Computed values

4H-SiC [P63mc], defect pair of a C-on-Si antisite and a Ge-for-Si substitution, 4H host, defect with charge 0 and Cs point-group symmetry by HSE06 at r2SCAN's lattice => mean distance from C to 4 C neighbours (for the defect's C) 1.664 Å